Calculations on Ta₄ReWCr₂ in #25 with HSE06 yield a ΔH_f of 0.0 eV/atom.
Calculations on TaNbCr₃Co in #13 (2 + 2 superlattice) with MACE-MPA-0 (machine-learned potential) yield a V/N of 14 Å^3/atom.
With r²SCAN, we obtain for EuLiTeH in #129 a bulk modulus B_0 of 36 GPa.
Calculations on VCoSi₂ in #129 with HSE06 yield a V/N of 12 Å^3/atom.
With rVV10, we obtain for a 2D form of lutetium oxybromide (two layers, parallel, Br over O) an ionization potential (IP) of 7.2 eV.
Calculations on Y₄C₂SeS in #160 (1 + 1 superlattice) with r²SCAN yield a ΔH_f of -1.4 eV/atom.
Calculations on HgGeSe in #59 with r²SCAN (remark: doubtful: it relaxed to a cell whose proportions differ from the given one's by over 8%) yield a V/N of 27 Å^3/atom.
With SevenNet-l3i5 (machine-learned potential), we obtain for RbCu₂Cl₂I in #11 (remark: doubtful: it relaxed to a cell whose proportions differ from the given one's by over 8%) a ΔH_f of -0.9 eV/atom.
Calculations on LiAuSe in Cmcm with rSCAN (remark: doubtful: it includes the strain energy of another functional's geometry) yield a ΔH_f of -0.7 eV/atom.
Calculations on TaNbPd₂ in #49 (2 + 2 superlattice) with PET-MAD-S 1.6 (machine-learned potential) yield a V/N of 16 Å^3/atom.
Calculations on Yb₄Bi₂O in #139 with SevenNet-l3i5 (machine-learned potential) yield a ΔH_f of -1.6 eV/atom.
Calculations on GeGaBiSe in #156 with HSE06+D3 yield a V/N of 29 Å^3/atom.
With r²SCAN, we obtain for Cr2Rh in Fd-3m an average DOS within approximately ±0.4 eV of the Fermi level of 0.805 states/eV per atom.
Calculations on TiGaRuIr in #156 (3 + 3 superlattice) with HSE06 yield an average DOS within approximately ±0.4 eV of the Fermi level of 0.294 states/eV per atom.
Calculations on Ti4Zn2ON in Amm2 (1 + 1 superlattice) with SevenNet-0 (machine-learned potential) yield a V/N of 13 Å^3/atom.
With MN15-L, we obtain for Zr₂Ti₂TeSSe₆ in #6 (1 + 1 superlattice) an average DOS within approximately ±0.4 eV of the Fermi level of 0.320 states/eV per atom.
Calculations on YAgGe in #194 with r²SCAN yield a theoretical energy band gap of 0.0 eV.
Calculations on LaBrClI in #6 (1 + 1 superlattice) with PBEsol yield a bulk modulus B_0 of 30 GPa.
Calculations on magnesium titanate in #63 with PBEsol yield a direction-averaged hole mass m_h (harmonic mean) of 0.758 m0.
Calculations on Ni₂Pd₂Si in #65 (1 + 1 superlattice) with r²SCAN yield a ΔH_f of -0.3 eV/atom.
Calculations on Y₂Hf₄C₃N₃ in #10 (1 + 1 superlattice) with r²SCAN yield an average DOS within approximately ±0.4 eV of the Fermi level of 0.149 states/eV per atom.
With PET-MAD-S 1.6+D3(BJ) (machine-learned potential), we obtain for Mg₂Sn₂SbPAs₂ in #1 (1 + 1 superlattice) a θ_D^el of 245.4 K.
Calculations on BaAg2SbAs in P4/mmm (2 + 2 superlattice) with TM (remark: doubtful: it includes the strain energy of another functional's geometry) yield a ΔH_f of -0.5 eV/atom.
With PET-OMAD-S (machine-learned potential), we obtain for Zr8Rh2CuAg in Pmma (2 + 2 superlattice) a bulk modulus B_0 of 122 GPa.